Au on Si's site next to interstitial H in diamond cubic Si (Fd-3m) (charge 0, spin 1, about Cs symmetry, nucleus: Si with 1 H at 1.69 Å, 3 Si at 2.33 to 2.35 Å and 1 Au at 2.55 Å, 2.55 Å from the atom with the most spin) was studied in r2SCAN on HSE06 geometries (remark: the ground state is unsure; the isotropic part lacks core polarization), where its ²⁹Si a_iso equals -6.44 MHz and its ²⁹Si dipolar hyperfine coupling T (A∥ = a_iso + 2T) equals -5.93 MHz.